Simulation summary

Calculations on a neutral P vacancy in BaPd$_{2}$PAs (I4/mmm) (supercell size: 30 atoms, reference: pure elements) with PET-OMat-S (machine-learned potential) yield a defect formation energy of 0.99 eV. Calculations on a neutral N vacancy (next to 3 Si and 1 Sn) in ordered Sn$_{0.5}$GeSi$_{1.5}$N$_{4}$ (R3m) (supercell size: 28 atoms, reference: pure elements) with PET-OMAD-S+D3(BJ) (machine-learned potential) yield a defect formation energy of 2.19 eV.